Computed values

Crystal; Space group; System; Functional; Result
monoclinic CsTaAs₂O₈; C2/m; under biaxial strain of +1% in the (010) plane; GLLB-SC; calculated direct band gap 5.967 eV
rhombohedral Pd₄CoCu₃O₈; R3̄m; -; HSE06; magnetization M 0.39 μB per atom